Simulation summary

r2SCAN+U predicts that V₄O₅F₇ (P1, triclinic) has a free path beyond which half of the heat is carried at 300 K by the Boltzmann equation in r2SCAN+U of 19.5 nm and a share of the heat-carrying phonons' scattering that is by four-phonon collisions at 300 K by the Boltzmann equation in r2SCAN+U of 6.7 %.

r2SCAN gives La₆UO₁₂ (R3̄, rhombohedral) a formation energy of -3.7 eV per atom.